## Ga2O3 (space group R-3c), corundum-type structure, in shear on (0001) along [2-1-10], other stresses relaxed
r2SCAN meta-GGA results
distance between the Ga-O neighbours that the load stretches most (at 0% shear strain): 2.076 Å
distance between the Ga-O neighbours that the load stretches most (at 1.4% shear strain): 2.096 Å
distance between the Ga-O neighbours that the load stretches most (at 3.5% shear strain): 2.129 Å
distance between the Ga-O neighbours that the load stretches most (at 7% shear strain): 2.191 Å
distance between the Ga-O neighbours that the load stretches most (at 10.5% shear strain): 2.267 Å
distance between the Ga-O neighbours that the load stretches most (at 12.2% shear strain): 2.308 Å